DFT results

With LDA, we obtain for TaGeSi (space group P3_212) (remark: doubtful) a density of states within about 0.2 eV of the Fermi level of 0.367 states/eV per atom.

Calculations on the (100) surface of Co2NiSi6 (space group Immm) (5.7 Å film) with r2SCAN yield a density of states within about 0.2 eV of the Fermi level of 0.463 states/eV per atom.